First-principles data

At the DFT-r2SCAN level, zinc germanium nitride (P2_1/c, monoclinic) (T = 600 K) shows an intragrain lattice thermal conductivity along a for a grain size of 100 nm of 6.3 W/(m K), an intragrain lattice thermal conductivity along b for a grain size of 100 nm of 7.6 W/(m K) and a lattice thermal conductivity κ_L of an individual 100 nm crystallite along the c axis of 8.4 W/(m K). According to r2SCAN+rVV10, CaAl4Te7 (Pmn21) (at 300 K) has an intragrain lattice thermal conductivity along a for a grain size of 100 nm of 0.69 W/(m K), an intragrain lattice thermal conductivity along b for a grain size of 100 nm of 1.2 W/(m K) and a lattice thermal conductivity κ_L of an individual 100 nm crystallite along the c axis of 1.2 W/(m K).